First-principles data

harmonic transition-state theory on optB88-vdW//rev-vdW-DF2 predicts that the reaction AlH(EtCp)* → Al(EtCp)* + H* on Al/Ir-terminated IrAl(110) (remark: the same calculation in rev-vdW-DF2 missed its lab check on barriers; an adsorbate's ring lies on the surface, and has nearly left its metal; DFT didn't follow the whole path) has a log10(k1/s⁻¹), forward step, T = 200 °C of 6.0, a log10(k1/s⁻¹), forward step, T = 300 °C of 7.2 and a log10(k1/s⁻¹), forward step, T = 400 °C of 8.0.
HSE06-D3(BJ)//r2SCAN+rVV10 predicts that the reaction Hf(NMe2)* + F* + Ga(NMe2)3(g) → Hf(NMe2)2* + GaF(NMe2)2(g) at the added Hf atom (originally bonded to 6 F) on HfF4(100) surface with one added formula unit of HfF4 (surface area of 1.52 nm² per cell) (remark: not checked against measurements) has a reaction energy for uptake of the ligand of 0.37 eV.
r²SCAN gives an O atom (bonded to 1 In, 1 Ga and 1 Zn; 3.22 Å from the defect) at an O vacancy (charge 0; the missing O was bonded to 2 In and 1 Ga; nearest metals In at 1.3 Å, In at 1.8 Å, Ga at 2.9 Å, Zn at 3.3 Å and Zn at 3.5 Å) in amorphous phase of In-Ga-Zn-O with 1:3:2 cation stoichiometry (remark: not checked against measurements; a learned potential made the glass; with the core hole its sign may differ) an initial-state oxygen 1s core-electron binding energy minus its mean value in the film without defects of -0.53 eV and an O 1s binding energy shift in the initial-state approximation, relative to the same atom without the defect of 0.04 eV.
r²SCAN gives a Zr–Y defect pair (ZrAl–YAl) in aluminum nitride (lowest-energy structure taken separately for each charge) (remark: its two charges lie on unlike sites or axes; not checked against measurements) a (0/−1) acceptor level above the valence band of 4.31 eV, a rate of change with pressure of ET − EV for the (0/-1) level of 7 meV/GPa and a pressure coefficient of EC − ε(0/-1) of 35 meV/GPa.
DD-r2SCAN predicts that a N–La defect pair (NO–LaHf) in hafnium oxide in Pca21 (lowest-energy structure taken separately for each charge) (remark: not checked against measurements) has a lowest principal elastic dipole moment at charge 0 (positive sign: defect expands the lattice) of 14.4 eV, an intermediate principal elastic dipole component, charge 0 (sign convention: positive = expansive) of 17.1 eV and an elastic dipole tensor, max. principal value (q = 0, > 0 for expansion) of 30.7 eV.
transition-state theory with Eckart tunneling on ωB97M-V//ωB97X-D3(BJ) predicts that the exchange reaction AlF3(g) + SiH(CH3)3(g) → AlHF2(g) + SiF(CH3)3(g) (remark: not checked against measurements) has a log10 of the reaction efficiency k/k_coll at 100 °C in the high-pressure limit of -6.2, a log10 of the reaction efficiency k/k_coll at 200 °C in the high-pressure limit of -5.9, a log10 of the reaction efficiency k/k_coll at 300 °C in the high-pressure limit of -5.8 and a log10 of the reaction efficiency k/k_coll at 400 °C in the high-pressure limit of -5.6.
optB88-vdW on rev-vdW-DF2 geometries predicts that an ordered monolayer of the phosphonic acid C12H27O3P (R-PO(OH)2 → RPO3* + H2, R = dodecyl) on clean copper (111) surface (remark: not checked against measurements; a small difference, which magnifies errors; at one density or more, the molecules pull a cation off the surface, and may etch it) has a reaction energy ΔEr per molecule inserted into the monolayer (from 4.55 to 5.21 molecules/nm², negative if downhill) of -0.8 eV.
GGA-PBEsol gives Hf0.5Zr0.5O2, polar orthorhombic Pca21 structure, O sublattice 1.56% vacant with no charge compensation (uniform switching with polar-spacer interchange, (111) film, ε_biax = -2%, one quasirandom Hf16Zr16O63 cell) (remark: the same calculation in r2SCAN+rVV10 missed its lab check; real films switch at far lower fields) a forward-switching intrinsic Ec, from the steepest gradient of the energy–polarization path of 11.2 MV/cm and a theoretical intrinsic coercivity from the steepest slope of the polarization-reversal path, backward of 8.4 MV/cm.
HSE06 on r2SCAN geometries predicts that a Zn atom (bonded to 5 O; 3.95 Å from the defect) at interstitial H (charge +1; as a hydroxyl; nearest metals Ga at 2.3 Å, Ga at 2.4 Å, Ga at 2.7 Å, Ga at 2.9 Å and Ga at 3.0 Å) in amorphous Ga-Zn-O with Ga:Zn = 5:1 (remark: such values missed their lab check; a learned potential made the glass) has a ⁶⁷Zn NQCC (C_Q) of 15.6 MHz.
r2SCAN-D4/SMD//B3LYP-D4 gives the aqueous cleavage of the Sc-O bond of Sc(OH)F(H2O)-OSc(OH)2(H2O) (a cluster model of Sc2O3) by HF with H3O⁺ (3 further explicit waters, etchant at 1 mol/L, its parts already together, a path on which the metal first binds the new group) (remark: this method missed its lab check; includes the metal's uptake of water; the metal may hold too few waters; forms with a further bridge, which can be much lower, were left out) a G(reactant complex) − G(separated reactants) at 25 °C of -158.2 kJ/mol.
B3LYP-D4/C-PCM gives the third transition state in the aqueous cleavage of the Si-Si bond of Si(OH)3-Si(SiH3)(GeH3)2 (a cluster model of SiGe) by HF2⁻ (3 further explicit waters, etchant at 1 mol/L, associative path; at this point: H transfer) a d(Si–Si) for the bond to the leaving group of 4.737 Å and a magnitude of the imaginary frequency ν‡ of 846 1/cm.
HSE gives Ga adsorbed on free-standing single-layer 2H-MoS2 (remark: depends on the cell's size; such values missed their lab check) a (+1/0) donor level above the valence band of 1.71 eV, a (+1/0) donor level below the conduction band of 0.51 eV and a (+1/0) transition level referenced to vacuum of -4.67 eV.